{"compound": "In₃Ga₂Al₂P₇", "space_group": "R3m", "method": "HSE06", "theoretical band gap [eV]": 1.95}